Calculated properties

Compound	Space group	System	Functional	Remark	ΔE$_{rxn}$ per atom removed (overall reaction) [eV]
bulk ScF3	Pm-3m	etch reaction ScF3(s) + 2 NH3(g) → ScF(NH2)2(g) + 2 HF(g)	r²SCAN+rVV10	-	6.45
fluorinated rutile SnO2(110), with 9.3 F per nm²	-	reaction Sn* + 4 F* + 2 C2H6(g) → Sn vacancy + SnF2(C2H5)2(g) + 2 HF(g) at a top Sn atom (originally bonded to 5 O and 1 F), 1.29 nm² cell	HSE06-D3(BJ)//r²SCAN+rVV10	r2SCAN+rVV10 missed its lab check on which materials etch; sensitive to the slab's thickness	6.55
α-AlF$_{3}$(01$\bar{1}$2) at its sixfold-coordinated site	-	reaction Al* + 3 F* + 3 CF3COOH(g) → Al vacancy + Al(CF3COO)3(g) + 3 HF(g) at a top Al atom (originally bonded to 6 F), 1.92 nm² slab cell	r²SCAN+rVV10	this method missed its lab check on which materials etch	5.68
HfF4(100) with one added HfF4 unit	-	reaction Hf* + 4 F* + 2 HI(g) → HfF2I2(g) + 2 HF(g) at the added Hf atom (originally bonded to 6 F), 1.52 nm² cell	rev-vdW-DF2//r²SCAN+rVV10	r2SCAN+rVV10 missed its lab check on which materials etch	2.11
bulk solid MgF$_{2}$	P42/mnm	etch reaction MgF2(s) + 2 CH3SH(g) → Mg(SCH3)2(g) + 2 HF(g)	HSE06-D3(BJ)//r²SCAN+rVV10	only r2SCAN+rVV10 has a lab check's verdict	5.44
ZrF$_{4}$(100) in the β phase	-	reaction Zr* + 4 F* + PEt3(g) → Zr vacancy + ZrF4(PEt3)(g) at a top Zr atom (originally bonded to 6 F), 1.54 nm² slab cell	rev-vdW-DF2//r²SCAN+rVV10	not checked against measurements	1.72
ZnF$_{2}$(110) plus one ZnF$_{2}$ unit	-	reaction Zn* + 2 F* + H(Me2amd)(g) → ZnF(Me2amd)(g) + HF(g) (Me2amd = N,N'-dimethylacetamidinate) at the added Zn atom (originally bonded to 5 F), 1.65 nm² slab cell	rev-vdW-DF2//r²SCAN+rVV10	r2SCAN+rVV10 missed its lab check on which materials etch	1.71
bulk solid Cu$_{2}$O	Pn-3m	etch reaction 1/2 Cu2O(s) + HCl(g) + 2 PMe3(g) → CuCl(PMe3)2(g) + 0.5 H2O(g)	RPBE//r²SCAN+rVV10	only r2SCAN+rVV10 has a lab check's verdict	-1.62
HfF4(100)	-	reaction Hf* + 4 F* + NH3(g) → Hf vacancy + HfF3(NH2)(g) + HF(g) at a top Hf atom (originally bonded to 6 F), 1.52 nm² cell	r²SCAN+rVV10	this method missed its lab check on which materials etch	4.84
bulk solid CuCl$_{2}$	C2/m	etch reaction CuCl2(s) + 2 H(Me2amd)(g) → Cu(Me2amd)2(g) + 2 HCl(g) (Me2amd = N,N'-dimethylacetamidinate)	r²SCAN+rVV10	-	2.61
CaF$_{2}$(111)	-	reaction Ca* + 2 F* + HI(g) → Ca vacancy + CaFI(g) + HF(g) at a top Ca atom (originally bonded to 7 F), 1.52 nm² slab cell	r²SCAN+rVV10	this method missed its lab check on which materials etch	6.17
bulk solid SnF$_{4}$	I4/mmm	etch reaction SnF4(s) + 2 CO(g) → SnF4(CO)2(g)	RPBE//r²SCAN+rVV10	only r2SCAN+rVV10 has a lab check's verdict	0.20
Ni(111) with an adatom	-	reaction Ni* + 2 HCOOH(g) → Ni(HCOO)2(g) + H2(g) at the added Ni atom (originally bonded to 3 Ni), 1.30 nm² cell	rev-vdW-DF2//r²SCAN+rVV10	not checked against measurements; another spin state is close in energy	0.96
GaF$_{3}$ in amorphous form	-	reaction Ga* + 3 F* + 2 NH3(g) → Ga vacancy + GaF3(NH3)2(g) at a top Ga atom (originally bonded to 5 F), 1.39 nm² slab cell	rev-vdW-DF2//r²SCAN+rVV10	not checked against measurements; one site of one small amorphous model	0.03
bulk CdF2	Fm-3m	etch reaction CdF2(s) + 2 CO(g) → CdF2(CO)2(g)	HSE06-D3(BJ)//r²SCAN+rVV10	only r2SCAN+rVV10 has a lab check's verdict	2.55
bulk solid InF$_{3}$	R-3c	etch reaction InF3(s) + Hdmae(g) → InF2(dmae)(g) + HF(g) (dmae = 2-dimethylaminoethoxide)	RPBE//r²SCAN+rVV10	only r2SCAN+rVV10 has a lab check's verdict	1.45